Simulation summary

PBE0-D3(BJ)//ωB97X-D3(BJ) run on gas-phase dissociative ionization e⁻ + V(NtBu)Br3 → V(NtBu)Br2 + Br⁺ + 2 e⁻ (remark: not checked against measurements; the double hybrid and the other functionals disagree) finished: reaction threshold energy from thermochemistry at 0 K = 14.58 eV
r²SCAN-D4//ωB97X-D3(BJ) run on the gas-phase dissociative ionization e⁻ + Fe(chd)(CO)3 → Fe(CO)3⁺ + chd + 2 e⁻, chd: 1,3-cyclohexadiene (remark: not checked against measurements) finished: reaction threshold energy from thermochemistry at 0 K = 10.58 eV
CCSD(T)//ωB97X-D3(BJ) run on gas-phase ion-pair formation e⁻ + NiCl2(OMe2) → NiCl(OMe2)⁺ + Cl⁻ + e⁻ (remark: not checked against measurements) finished: reaction threshold energy from thermochemistry at 0 K = 7.44 eV
r²SCAN-D4//ωB97X-D3(BJ) run on gas-phase dissociative ionization e⁻ + P(NMe2)3 → P(NMe2)2 + NMe2⁺ (rearranged) + 2 e⁻ (remark: not checked against measurements) finished: reaction threshold energy from thermochemistry at 0 K = 8.59 eV
r²SCAN-D4//ωB97X-D3(BJ) run on the gas-phase ion-pair formation e⁻ + MoCl2(NMe2) → MoCl2⁻ + NMe2⁺ (rearranged) + e⁻ (remark: not checked against measurements) finished: reaction threshold energy from thermochemistry at 0 K = 6.94 eV
CCSD(T)//ωB97X-D3(BJ) run on the gas-phase dissociative electron attachment e⁻ + Sn(allyl)Cl3 → SnCl3 + allyl⁻ (remark: not checked against measurements) finished: reaction threshold energy from thermochemistry at 0 K = 1.87 eV
CCSD(T)//ωB97X-D3(BJ) run on reaction AuCl(PF3)(g) + e⁻ → AuCl⁻(g) + PF3⁺(g) + e⁻ (remark: not checked against measurements) finished: reaction threshold energy from thermochemistry at 0 K = 11.55 eV
CCSD(T)//ωB97X-D3(BJ) run on gas-phase dissociative electron attachment e⁻ + CoCl2(NCMe) → CoCl(NCMe) + Cl⁻, NCMe: acetonitrile (remark: not checked against measurements) finished: reaction threshold energy from thermochemistry at 0 K = -0.01 eV